Simulation summary

* an extra Sc atom in organosilicate glass (SiCOH) with one methyl group to three Si, Fermi level at mid-gap: r2SCAN+rVV10 on r2SCAN geometries (remark: not checked against measurements; the glass is a bond-switching model; a higher charge may be more stable) most stable charge state 1 e
* shorted FeCAP made of (001)-oriented Pca21 Hf0.5Zr0.5O2 and Ti(0001) electrodes, 8 cation planes thick, ordered alloy, hcp Ti strained to fit the film, abrupt single-domain model, polarization counted from cubic fluorite, at the interface that the polarization points toward: r2SCAN+rVV10 (remark: not checked against measurements; the film became distorted at an interface; the film reconstructed here) areal density of contacts from the film's Zr to the electrode's Ti 15.1 per nm², shortest length of contacts from the film's Zr to the electrode's Ti 2.91 Å, mean length of contacts from the film's Zr to the electrode's Ti 3.40 Å
* zinc-blende Si0.5Ge0.5, vanadium interstitial defect, an ordered alloy, charge 0, spin 1/2, about C3v symmetry, nucleus: Si with 4 Ge at 2.39 to 2.48 Å and 1 V at 2.43 Å, 2.43 Å from the atom with the most spin, mean of 3 alike: PBEsol on HSE06 geometries (remark: the ground state is unsure) net spin on the atom (in its Voronoi cell) 0.011 electrons
* AlCl3* → AlCl2* + Cl* on Al-precovered Al/Co-terminated CoAl(110) (14.3 Al/nm²), in-plane cell area 0.91 nm²: harmonic transition-state theory on optB88-vdW//rev-vdW-DF2 (remark: the same calculation in rev-vdW-DF2 missed its lab check on clean surfaces' barriers; may be too fast, as any rise to the separated fragments isn't counted) log10 of the forward rate constant in s⁻¹ (200 °C) 11.2, log10 of the forward rate constant in s⁻¹ (300 °C) 11.5, log10 of the forward rate constant in s⁻¹ (400 °C) 11.7, log10 of the reaction probability per collision from the gas (300 °C) 0.0